Simulation summary

r2SCAN (VASP, on a learned potential's structure, coarse mesh) predicts that a Σ3(112) grain boundary in Rh with S at interstitial site 1 and Cl at interstitial site 3 has a segregation energy normalised per defect of -1.29 eV and an EGB of -1.40 J m-2.
a tunnelling model on r2SCAN (our DFT code, on VASP's structure) predicts that the P-for-Si substitution in layer 1 of a-Pt₀.₅₀Si₀.₅₀/Si interface sample 2 (site 1, NN: 2 Pt + 2 Si) has a decimal logarithm of the specific contact resistivity in ohm cm² of -8.93.
r2SCAN meta-GGA gives a Σ9(221) grain boundary in Mo, second form an EGB of 2.32 J m-2, a grain boundary expansion of 0.255 Å and a specific resistance of 0.9353 fΩ m².
PET-MAD (a learned potential) predicts that O/Zr(0001) after exposure to 1 L of O₂ at 400 K has a ΔE_ads for the last O atoms to adsorb of -7.05 eV and an average O adsorption energy of -7.14 eV.
the mean of r2SCAN and BEEF-vdW gives O on Re–Rh–Re(0001) (remark: may be unconverged) a Φ(1/4 ML) − Φ(clean) of -0.11 eV.
LDA (VASP) gives a Σ19(331) grain boundary in Co with substitutional F at the loose site a segregation energy normalised per defect of -2.13 eV and an EGB of -1.17 J m-2.
r2SCAN (our DFT code, on a learned potential's structure) gives a (101̄4) GB in Ru (configuration 2) with interstitial C at site 2 and the Ru atom at the expanded site removed a specific resistance of 0.6958 fΩ m².
r2SCAN meta-GGA gives a Σ7(123) grain boundary in W with B in hole 1 a segregation energy normalised per defect of -3.48 eV, an EGB of -0.432 J m-2 and a grain boundary expansion of 0.503 Å.
kinetic Monte Carlo on BEEF-vdW (VASP) gives chemisorbed O on 1 ML Pd/Au(111) after dosing 30 L of O₂ at 400 K an O adatom coverage of 0.046 ML.
HSE06 hybrid DFT predicts that B migration along Si²⁺–O–Ge (Ge replacing Si⁴⁺) at the Si(001)/SiO₂ interface under -5.0% strain (model B, across 28, ∠Si–O–Si = 158°) has a ΔEf referenced to the same atom in the Si crystal of 2.21 eV and a total-energy change for the migration step of -0.682 eV.
HSE06+SOC gives the B-for-Si substitution in layer 2 of a-Zr₀.₅₀Si₀.₅₀/Si interface sample 2 (site 2, NN: 1 Zr + 4 Si) an energy of segregation from the bulk of -1.09 eV and a change in electron barrier height (ΔΦB,n) of 0.543 eV.
PET-MAD (a learned potential) predicts that the C–S co-doped Σ13(510) boundary of copper (C in interstice 3, S substituted for Cu at the small-volume site) has a segregation energy normalised per defect of -0.734 eV, an EGB of 0.207 J m-2 and a grain boundary expansion of 0.769 Å.
BEEF-vdW (Quantum ESPRESSO) gives O_ads on Pd/Ir(111) capped with one monolayer of Rh (strain = +6%) an O adatom adsorption energy (1/4 ML) of -2.35 eV, a differential O adsorption energy from 1/4 to 1/2 ML of -1.78 eV, a Φ(1/4 ML) − Φ(clean) of 0.21 eV and a frequency of the oxygen vibration normal to the surface at 1/4 ML coverage of 375 cm⁻¹.
PET-MAD (a learned potential) gives a (101̄1) GB in Ru modeled in a 2-fold cell with its spacious site left vacant a segregation energy normalised per defect of 0.241 eV, an EGB of 1.91 J m-2 and a grain boundary expansion of 0.528 Å.
kinetic Monte Carlo on r2SCAN (our DFT code) predicts that O/W(110) after exposure to 1000 L of O₂ at 250 K has an O adatom coverage of 1 ML.
r2SCAN (VASP, relaxed) gives a-Ni₀.₅₀Si₀.₅₀/Si contact sample #3 with Si-site Se in the film (site #10, neighbors 7 × Ni, 2 × Si) an energy of segregation from the bulk of -0.198 eV, a change in electron barrier height (ΔΦB,n) of -0.0849 eV and a volume increase due to the dopant of 8.22 Å3.
PET-MAD (a learned potential) gives Sb hopping along O-Si⁴⁺-O at a Si(111)/SiO2 interface, model A (around 7: Si-O-Si 131° and 127°) a ΔEf referenced to the same atom in the Si crystal of 4.12 eV and a total-energy change for the migration step of 0.939 eV.
PET-MAD (a learned potential) predicts that Si migration via Si³⁺–O–Si⁴⁺ at the Si(110)/SiO₂ interface (model C, crossing 33, Si–O–Si bond angle 156°) under -4.0% strain has a ΔEf referenced to the same atom in the Si crystal of 4.26 eV and a migration energy barrier of 1.51 eV.
PET-MAD (a learned potential) gives the As diffusion hop via O-Ge-O, with Ge on the Si⁴⁺ site, in SiO₂/Si(001) interface model A (around site 12, ∠Si-O-Si = 136° and 139°) a total-energy change for the migration step of 0.439 eV and a migration energy barrier of 1.88 eV.
CCSD(T) at the basis limit predicts that the oxidative addition of the H₃Si–SiH₃ bond to SiH(SiH₃) has an insertion barrier height of 4.30 kJ/mol, a product energy relative to separated reactants of -238.48 kJ/mol and a singlet-triplet energy difference of the attacking reactant of 64.17 kJ/mol.
PET-MAD (a learned potential) gives the C-doped Mo Σ9(114) grain boundary (interstitial sites 1 and 3 + small-volume substitutional site) a segregation energy normalised per defect of -1.28 eV, an EGB of -1.06 J m-2 and a grain boundary expansion of 0.860 Å.
kinetic Monte Carlo on the mean of r2SCAN and BEEF-vdW predicts that O/Rh(111) after exposure to 1.5 L of O₂ at 200 K has an O adatom coverage of 0.33 ML.
PET-MAD (a learned potential) gives O₂ on 3/4 ML O/Pt(111) under +2% lattice strain an activation energy for O₂ dissociation of 0.00 eV and a ΔE for dissociative adsorption of O₂ of -1.20 eV.
PET-MAD (a learned potential) predicts that C migration along the NH–Ge–NH path (each NH replacing O, Ge replacing Si⁴⁺) at the Si(001)/SiO₂ interface under -3.0% strain (model A, around site 4, Si–O–Si angles of 126° and 162°) has a total-energy change for the migration step of 1.63 eV and a migration energy barrier of 3.38 eV.
r2SCAN (VASP, relaxed) predicts that a-Ti₀.₅₀Si₀.₅₀/Si contact sample #15 with Si-site Ga in the film (site #8, neighbors 7 × Ti, 2 × Si) has an energy of segregation from the bulk of -0.433 eV, a change in electron barrier height (ΔΦB,n) of -0.0334 eV and a volume increase due to the dopant of 2.46 Å3.
PET-MAD (a learned potential) gives hydrogen migrating across the O–Si(IV)–O unit around site 45 at a thick, rough interface between Si(001) and SiO₂ (model A, 156° and 132° Si–O–Si bridges) under an applied strain of -1.5% a ΔEf referenced to the same atom in the Si crystal of -0.236 eV and a migration energy barrier of 1.12 eV.
PET-MAD (a learned potential) gives a (202̄1) grain boundary in ruthenium with sulfur occupying interstice 1 and replacing the host atom at the compressed site a segregation energy normalised per defect of -1.05 eV, an EGB of -0.578 J m-2 and a grain boundary expansion of 0.937 Å.
HSE06 (VASP, on relaxed structures, test path: True) gives S hopping along O-Si⁴⁺-CH2(for O) in amorphous SiO2 with an oxygen vacancy (around 128: Si-O-Si 166° and 131°) a total-energy change for the migration step of -1.97 eV and a migration energy barrier of 1.97 eV.
HSE06 hybrid DFT predicts that Be hopping along Si¹⁺-O-Si⁴⁺ at a Si(110)/SiO2 interface, model C (across 10: Si-O-Si 135°) at +3.0% strain with charge +1 has a form. energy (ref. atom in c-Si and same-charge host) of -1.85 eV and a migration energy barrier of 1.17 eV.
PET-MAD (a learned potential) predicts that O on Mo–Ru–Mo(110) has an O adatom adsorption energy (1/4 ML) of -5.96 eV, a differential O adsorption energy from 1/4 to 1/2 ML of -5.00 eV, an adsorption energy of oxygen on increasing the coverage from 1/2 to 1 ML of -4.37 eV and a frequency of the oxygen vibration normal to the surface at 1/4 ML coverage of 485 cm⁻¹.
HSE06+SOC predicts that substitutional Sn on Si site 2 (4 Si neighbors) in layer 4 of the a-Ti₀.₃₃(Si,Ge)0.67/Si₀.₅Ge₀.₅ contact (sample 3) has an energy of segregation from the bulk of 0.153 eV and a change in electron barrier height (ΔΦB,n) of -0.0326 eV.
PET-MAD (a learned potential) predicts that O/Ru(1 ML)/Ag(111) (ε = -3%) has an O adatom adsorption energy (1/4 ML) of -4.54 eV, a differential O adsorption energy from 1/4 to 1/2 ML of -3.97 eV, an adsorption energy of oxygen on increasing the coverage from 1/2 to 1 ML of -3.15 eV and a frequency of the oxygen vibration normal to the surface at 1/4 ML coverage of 434 cm⁻¹.